First-principles data

With PBEsol on r2SCAN geometries, we obtain for one impact of a neutral 25 eV Ar atom on (2×1)-reconstructed silicon (100) surface with one chlorine atom bonded to each dimer atom (incident along the normal, on a line that passes 0.51 Å from Cl 1.9 Å above the top and 0.27 Å from Si at the top, slab at 0 K, at the moment of the greatest force on the projectile) (remark: not checked against measurements; one trajectory, not a mean) a potential energy U, with U = 0 for the slab at rest and the projectile infinitely far away of 11.47 eV.